Calculated properties

We ran HSE06+D3 on S [No. 67] (at 4 GPa) and found that its lowest optical phonon at the zone centre (negative if imaginary) is 90.71 cm⁻¹. When Ba<sub>2</sub>N<sub>2</sub>F [No. 15] (-2% biaxial strain in the (001) plane) is calculated with PET-MAD-S 1.6 (machine-learned potential), the lowest optical phonon at the zone centre (negative if imaginary) is 61.11 cm⁻¹.